Se4 Sn3 Sr1 [Pm, #6] / r2SCAN+rVV10 and r2SCAN / Fröhlich coupling constant α for electrons 0.569 / polaron binding energy E<sub>pol</sub> (electron) 11 meV / polaronic electron mass 0.22 m_e / hole Fröhlich parameter α<sub>h</sub> 0.696 / stabilisation energy of the hole polaron 13 meV / polaron effective mass m<sub>p</sub>* (holes) 0.26 m_e
C1 La2 N2 O2 [P-3m1, #164] / r²SCAN / Fröhlich coupling constant α for electrons 3.62 / polaron binding energy E<sub>pol</sub> (electron) 232 meV / averaged LO-phonon energy E<sub>LO</sub> 60 meV
Ca1 Cu1 F1 Se1 [P4/nmm, #129] / r²SCAN / Fröhlich coupling constant α for electrons 1.18 / polaron binding energy E<sub>pol</sub> (electron) 43 meV / polaronic electron mass 0.37 m_e / averaged LO-phonon energy E<sub>LO</sub> 35 meV
hexagonal InGaO<sub>3</sub> / r²SCAN / Fröhlich coupling constant α for electrons 1.05 / polaron binding energy E<sub>pol</sub> (electron) 75 meV / polaronic electron mass 0.27 m_e / hole Fröhlich parameter α<sub>h</sub> 3.40 / stabilisation energy of the hole polaron 254 meV / averaged LO-phonon energy E<sub>LO</sub> 70 meV
Ca1 F6 Pt1 [R-3, #148] / r²SCAN / Fröhlich coupling constant α for electrons 7.33 / averaged LO-phonon energy E<sub>LO</sub> 51 meV
Ge1 Li2 S4 Sr1 [I-42m, #121] / r²SCAN / Fröhlich coupling constant α for electrons 1.45 / polaron binding energy E<sub>pol</sub> (electron) 55 meV / polaronic electron mass 0.59 m_e / hole Fröhlich parameter α<sub>h</sub> 2.04 / stabilisation energy of the hole polaron 78 meV / polaron effective mass m<sub>p</sub>* (holes) 1.3 m_e
O1 Pr1 Sb1 Zn1 [P4/nmm, #129] / r²SCAN / Fröhlich coupling constant α for electrons 0.597 / polaron binding energy E<sub>pol</sub> (electron) 19 meV / polaronic electron mass 0.21 m_e / hole Fröhlich parameter α<sub>h</sub> 0.988 / stabilisation energy of the hole polaron 32 meV / polaron effective mass m<sub>p</sub>* (holes) 0.42 m_e
Ag3 Bi3 S8 Sn1 [R-3m, #166] / r²SCAN / Fröhlich coupling constant α for electrons 1.26 / polaron binding energy E<sub>pol</sub> (electron) 32 meV / polaronic electron mass 0.91 m_e / hole Fröhlich parameter α<sub>h</sub> 0.954 / stabilisation energy of the hole polaron 25 meV / polaron effective mass m<sub>p</sub>* (holes) 0.43 m_e